First-principles data

TiSi2 in Cmcm, 0.2 atomic percent excess silicon / PBEsol + dilute-defect thermodynamics (remark: the same calculation in r2SCAN missed its lab check on diffusion in compounds) / total effective barrier to diffusion via V_Si in the a direction at 300 °C, formation and migration included 2.25 eV / Q_eff (E_f + E_m) for diffusion via Si interstitials, ∥ a, 300 °C 4.70 eV